Computed values

Calculations on an isolated sheet of zirconium telluride ZrTe5 (+0.8% in-plane biaxial strain) with r2SCAN yield a strain-induced change in total energy of 1.205 meV per atom and an average in-plane stress (tensile positive) of 0.535 N/m.
With PBEsol, we obtain for the gallium aluminum oxide GaAlO3 in No. 161 (biaxially strained by +0.75% in the (10-10) plane) a strain-induced change in total energy of 1.213 meV per atom and an average in-plane stress (tensile positive) of 3.153 GPa.
With CHGNet 0.3.0 (machine-learned potential), we obtain for LaNi3 in R-3m (-0.5% biaxial strain in the (0001) plane) a strain-induced change in total energy of 0.372 meV per atom and an average in-plane stress (tensile positive) of -0.767 GPa.
With PBE, we obtain for ordered Hf0.25Ti0.75O2 in No. 8 (biaxially strained by -0.5% in the (100) plane) a strain-induced change in total energy of 0.598 meV per atom and an average in-plane stress (tensile positive) of -1.294 GPa.
Calculations on stannite Cu2HgSe4Sn (ε_[001] = +4.5%, uniaxial) with SevenNet-l3i5 (machine-learned potential) yield a strain-induced change in total energy of 5.070 meV per atom and a σ (uniaxial, tension positive) of 1.493 GPa.
With PET-OMat-S (machine-learned potential), we obtain for the Li-Ni-Hg-Sn compound Li4NiHg2Sn in No. 160 (ε_[0001] = +1.6%, uniaxial) a strain-induced change in total energy of 0.888 meV per atom and a σ (uniaxial, tension positive) of 1.050 GPa.
Calculations on ideal beta-cristobalite GeO2 (biaxially strained by +1% in the (110) plane) with PET-OMat-S (machine-learned potential) yield a strain-induced change in total energy of 2.246 meV per atom and an average in-plane stress (tensile positive) of 1.682 GPa.
With PBE, we obtain for a sheet of TlBr (+1.6% biaxial strain in its plane) a strain-induced change in total energy of 2.097 meV per atom and an average in-plane stress (tensile positive) of 0.380 N/m.
Calculations on stannite Cu2GeTe4Zn (biaxially strained by +0.8% in the (001) plane) with PBE+D3(BJ) yield a strain-induced change in total energy of 0.605 meV per atom and an average in-plane stress (tensile positive) of 0.459 GPa.
Calculations on the lanthanum yttrium oxide LaYO3 in No. 156 (ε_[1-100] = -1.5%, uniaxial) with MACE-MPA-0 (machine-learned potential) yield a strain-induced change in total energy of -0.193 meV per atom and a σ (uniaxial, tension positive) of 0.003 GPa.
Calculations on Ag3AsSe3 in No. 161 (biaxially strained by +2.25% in the (0001) plane) with PBEsol yield a strain-induced change in total energy of 2.596 meV per atom and an average in-plane stress (tensile positive) of 1.015 GPa.
Calculations on FMnSbSr in No. 129 (ε_[001] = -3%, uniaxial) with PET-OMat-S (machine-learned potential) (remark: doubtful: it relaxed to a cell whose proportions differ from the given one's by over 8%) yield a strain-induced change in total energy of 3.208 meV per atom and a σ (uniaxial, tension positive) of -1.297 GPa.
Calculations on cubic SrTiO3 in Pm-3m (+1% biaxial strain in the (001) plane) with PBE yield a strain-induced change in total energy of 2.382 meV per atom and an average in-plane stress (tensile positive) of 3.313 GPa.
With PET-OMAD-S (machine-learned potential), we obtain for the hafnium zirconium tantalum nitride HfZr2TaN4 in No. 156 (biaxially strained by -1% in the (0001) plane) a strain-induced change in total energy of 3.803 meV per atom and an average in-plane stress (tensile positive) of -5.284 GPa.
Calculations on FeCo3PtNi3 in P4mm (+2% uniaxial strain along [001], other dimensions held) with PET-OMat-S (machine-learned potential) yield a strain-induced change in total energy of 3.263 meV per atom and a σ (uniaxial, tension positive) of 4.508 GPa.
With PW91, we obtain for the tungsten molybdenum oxide W2MoO9 in No. 65 (biaxially strained by +0.8% in the (001) plane) a strain-induced change in total energy of 2.707 meV per atom and an average in-plane stress (tensile positive) of 3.397 GPa.
With GFN1-xTB (tight binding), we obtain for an isolated sheet of molybdenum selenide MoSe2 (in-plane uniaxial ε = +1%, ⊥ shortest lattice translation) a strain-induced change in total energy of 0.741 meV per atom and a uniaxial stress (tension positive) of 0.715 N/m.
Calculations on Ga2AsP in Cm (-2% uniaxial strain along [001]) with GFN1-xTB (tight binding) yield a strain-induced change in total energy of 3.578 meV per atom and a σ (uniaxial, tension positive) of -2.445 GPa.
Calculations on Br6Cs2Se in No. 225 (biaxially strained by -0.5% in the (001) plane) with PBE yield a strain-induced change in total energy of 0.122 meV per atom and an average in-plane stress (tensile positive) of -0.115 GPa.
Calculations on the silver bismuth sulfide AgBiS2 in No. 166 (ε_[11-20] = +3.6%, uniaxial) with WC yield a strain-induced change in total energy of 5.657 meV per atom and a σ (uniaxial, tension positive) of 2.373 GPa.
With MACE-MPA-0 (machine-learned potential), we obtain for the nickel silicide NiSi2 in No. 225 (-2.25% [110] uniaxial strain, lateral dimensions fixed) a strain-induced change in total energy of 5.342 meV per atom and a σ (uniaxial, tension positive) of -5.838 GPa.
With CHGNet 0.3.0 (machine-learned potential), we obtain for the Ru-Ir compound Ru4Ir3 in No. 156 (ε_[11-20] = -1.5%, uniaxial) a strain-induced change in total energy of 2.002 meV per atom and a σ (uniaxial, tension positive) of -3.020 GPa.
With LDA, we obtain for ordered Sn0.25Ge0.75Te in No. 6 (biaxially strained by +2% in the (001) plane) a strain-induced change in total energy of 5.144 meV per atom and an average in-plane stress (tensile positive) of 1.522 GPa.
With MACE-MPA-0 (machine-learned potential), we obtain for the Fe-Pt-Pd-Ni compound FePtPdNi in No. 47 (biaxially strained by -3.6% in the (001) plane) a strain-induced change in total energy of 34.63 meV per atom and an average in-plane stress (tensile positive) of -12.61 GPa.